When MnP-type NiSi(010) with 4.4 O atoms per nm², deposited at random and annealed (mean of 2 samples, 114 Å² surface cell) is calculated with r2SCAN, the average Ni–O bond length between deposited atoms and the substrate is 1.98 Å and the average Si–O bond length between deposited atoms and the substrate is 1.67 Å.